compound & space group & method & result \\
\hline
Pt2Si2Y & I4/mmm & HISS & D(E) averaged from about 0.2 eV below to about 0.2 eV above EF 0.441 states/eV per atom \\
AlCNbZr & P-6m2 & DFT-LDA & D(E) averaged from about 0.2 eV below to about 0.2 eV above EF 0.376 states/eV per atom \\
MoTaTiW & F-43m & HSE & D(E) averaged from about 0.2 eV below to about 0.2 eV above EF 1.019 states/eV per atom; mean carrier speed at the Fermi energy 6.055 10⁵ m/s \\
PdNiGaAl & P4mm & r²SCAN & D(E) averaged from about 0.2 eV below to about 0.2 eV above EF 0.349 states/eV per atom; mean carrier speed at the Fermi energy 7.985 10⁵ m/s; direction-averaged ωp 7.304 eV; in-plane Drude plasma frequency 7.387 eV; ħω_p,c 7.137 eV; bulk resistivity × MFP, directional mean 8.181 10⁻¹⁶ Ω m² \\